First-principles data

elementary step HCOOH(ad) → CHOH(ad) + O(ad) on acac-modified Ru(10-15) (ligand density 1.8 nm⁻²), 1.69 nm² cell, acac: acetylacetonate
functional: optB88-vdW//rev-vdW-DF2
remark: the same calculation in rev-vdW-DF2 missed its lab check on clean surfaces' barriers; the barrier may be far too high, as the path may not begin at the reactant's lowest pose; the barrier may be too low, as DFT didn't follow the whole path
barrier height from the adsorbed reactant to the transition state: 0.81 eV
reverse activation barrier from the separately adsorbed products: 1.43 eV